DFT results

amorphous InGaZnO4 of low density (5.53 g/cm³), O atom (bonded to 2 In, 1 Ga and 1 Zn at 1.86 to 2.49 Å), defect-free, quenched sample 1 by LAK on r2SCAN geometries (remark: such values missed their lab check; a learned potential made the glass) => C_Q(¹⁷O) 3.46 MHz